Computed values

Formula & Symmetry & Case & Functional & Remark & Result \\
\hline
beta-Si3N4 & P63/m & N on Si's site, charge -2, spin 1/2, about C1 symmetry, nucleus: Si with 4 N at 1.72 to 1.78 Å, 2.6 Å from the atom with the most spin & HSE & - & local spin population from Voronoi analysis 0.009 electrons; local p-channel spin population (PAW-sphere projection) 0.001 electrons; integrated d spin density inside the atomic PAW sphere 0.003 electrons \\
diamond cubic Si & Fd-3m, #227 & Zn_Si defect, charge -1, spin 1/2, about Cs symmetry, nucleus: Si with 4 Si at 2.36 Å, 7.73 Å from the atom with the most spin, mean of 2 alike & PBEsol on HSE06 geometries & - & local spin population from Voronoi analysis 0.012 electrons \\
4H-SiC & P63mc & B on C's site next to B on C's site, 4H polytype, charge -1, spin 1/2, on the quasi-cubic site of C and the quasi-cubic site of C, about Cs symmetry, nucleus: Si with 3 C at 1.89 to 1.91 Å and 1 B at 1.92 Å, 1.92 Å from the atom with the most spin, mean of 2 alike & HSE & - & local spin population from Voronoi analysis 0.001 electrons; s-projected spin magnetization within the atom's PAW sphere -0.002 electrons; local p-channel spin population (PAW-sphere projection) -0.004 electrons; integrated d spin density inside the atomic PAW sphere 0.004 electrons \\
zinc-blende GaAs & F-43m & O on As's site, charge 0, spin 1/2, about C3v symmetry, nucleus: As with 4 Ga at 2.45 to 2.46 Å, 10.08 Å from the atom with the most spin, mean of 3 alike & r2SCAN on HSE06 geometries & this charge is never the stable one & local spin population from Voronoi analysis 0.003 electrons \\
rutile SnO2 & - & Fe_Sn defect, charge 0, spin 2, about D2h symmetry, nucleus: Sn with 6 O at 2.05 to 2.12 Å, 3.7 Å from the atom with the most spin, mean of 4 alike & HSE & - & local spin population from Voronoi analysis 0.003 electrons; s-projected spin magnetization within the atom's PAW sphere 0.002 electrons; local p-channel spin population (PAW-sphere projection) 0.002 electrons; integrated d spin density inside the atomic PAW sphere -0.001 electrons \\
low quartz (SiO2) & - & P_Si defect, charge 0, spin 1/2, about C2 symmetry, nucleus: Si with 4 O at 1.60 to 1.63 Å, 3.06 Å from the atom with the most spin, mean of 2 alike & DD-PBE0 on HSE06 geometries & this charge is never the stable one & local spin population from Voronoi analysis 0.001 electrons \\
ZrHfO4 & Pc, #7 & F_O-H_i complex, polar orthorhombic phase, Hf and Zr in alternate (001) planes, charge -1, spin 1/2, on the O site with 1 Hf and 2 Zr at a mean 2.11 Å, about C1 symmetry, nucleus: Zr with 6 O at 2.12 to 2.48 Å, 1 F at 2.15 Å and 1 H at 2.16 Å, with the most spin & r2SCAN on HSE06 geometries & this charge is never the stable one & local spin population from Voronoi analysis 0.343 electrons \\
wurtzite AlN & - & B_Al defect, charge +1, spin 1/2, about Cs symmetry, nucleus: Al with 4 N at 1.86 to 1.88 Å, 1.88 Å from the atom with the most spin, mean of 2 alike & PBEsol on HSE06 geometries & - & local spin population from Voronoi analysis 0.002 electrons \\
diamond-cubic Ge & - & V_Ge-V_Ge complex, at the measured lattice, charge -1, spin 1/2, about Cs symmetry, nucleus: Ge with 4 Ge at 2.45 to 2.50 Å, 2.5 Å from the atom with the most spin, mean of 2 alike, the higher in isotropic coupling's size of 2 such & DD-PBE0 on HSE06 geometries & this charge is never the stable one; may be spin-contaminated & local spin population from Voronoi analysis 0.047 electrons \\
monoclinic ZrO2 & P21/c & La on Zr's site, charge +2, spin 3/2, about C1 symmetry, nucleus: La with 7 O at 2.35 to 2.42 Å, part of the defect, 4.33 Å from the atom with the most spin & PBEsol on HSE06 geometries & a lower, rearranged state exists & local spin population from Voronoi analysis 0.047 electrons \\
zircon-type HfSiO4 & - & V_O-H_i complex, charge 0, spin 1/2, about Cs symmetry, nucleus: Si with 4 O at 1.62 Å, 7.27 Å from the atom with the most spin & PBEsol on HSE06 geometries & this charge is never the stable one & local spin population from Voronoi analysis 0.004 electrons \\
sinoite (Si2N2O) & - & V_N defect, charge -2, spin 1/2, about C1 symmetry, nucleus: Si with 1 O at 1.68 Å, 2 N at 1.78 to 1.82 Å and 1 Si at 2.36 Å, 2.36 Å from the atom with the most spin & PBEsol on HSE06 geometries & - & local spin population from Voronoi analysis 0.133 electrons \\
monoclinic HfO2 & - & Cu_Hf defect, charge -2, spin 1/2, about C1 symmetry, nucleus: Hf with 7 O at 2.01 to 2.27 Å, 3.6 Å from the atom with the most spin & HSE & - & local spin population from Voronoi analysis 0.003 electrons; integrated d spin density inside the atomic PAW sphere 0.002 electrons \\
tetragonal TiSrO3 & I4/mcm, #140 & Cu_Ti defect, charge -1, spin 1, about C1 symmetry, nucleus: Ti with 6 O at 1.87 to 2.04 Å, 3.85 Å from the atom with the most spin, mean of 3 alike & r2SCAN on HSE06 geometries & some of the distortion may be the host's own & local spin population from Voronoi analysis 0.015 electrons \\
C & Fd-3m, #227 & C_i-C_i complex, charge +1, spin 1/2, about C2h symmetry, nucleus: C with 4 C at 1.55 to 1.65 Å, 2.4 Å from the atom with the most spin, mean of 2 alike & r2SCAN on HSE06 geometries & - & local spin population from Voronoi analysis 0.015 electrons \\
zincblende SiGe & - & V_Ge-V_Si complex, an ordered alloy, charge -2, spin 1, about Cs symmetry, nucleus: Ge with 3 Si at 2.41 to 2.42 Å, with the most spin, mean of 2 alike & HSE & - & local spin population from Voronoi analysis 0.320 electrons; s-projected spin magnetization within the atom's PAW sphere 0.058 electrons; local p-channel spin population (PAW-sphere projection) 0.134 electrons; integrated d spin density inside the atomic PAW sphere 0.001 electrons \\
zinc-blende GaP & F-43m & vacancy of Ga next to a vacancy of P, charge +1, spin 1/2, about Cs symmetry, nucleus: Ga with 4 P at 2.34 to 2.38 Å, 2.35 Å from the atom with the most spin, mean of 2 alike & r2SCAN on HSE06 geometries & - & local spin population from Voronoi analysis 0.011 electrons \\
monoclinic Ga2O3 & - & F_O-N_O complex, charge +1, spin 1/2, on the O site with 3 Ga at a mean 1.91 Å and the O site with 3 Ga at a mean 1.87 Å, about C1 symmetry, nucleus: Ga with 1 N at 1.93 Å and 4 O at 1.94 to 2.08 Å, 1.93 Å from the atom with the most spin & DD-PBE0 on HSE06 geometries & - & local spin population from Voronoi analysis -0.004 electrons \\